Simulation summary

According to G0W0@HSE06 with spin-orbit coupling, AgIn3Sb2Te2 (P-4m2, no. 115) (start: HSE06) has a G0W0 class margin of 0.36 eV and an E_inv (G0W0, negative for inverted bands) of 0.36 eV.